DFT results

Cu [Fm-3m], dissolved Fe / optB86b-vdW on r²SCAN geometries (remark: the same calculation in r2SCAN missed its lab check on differences between solutes) / equilibrium activation energy for diffusion by the vacancy mechanism, relative to its most stable site: 1.92 eV
tungsten [Im-3m], Ag solute / r²SCAN (remark: this method missed its lab check on differences between solutes) / equilibrium activation energy for diffusion by the vacancy mechanism, relative to its most stable site: 4.95 eV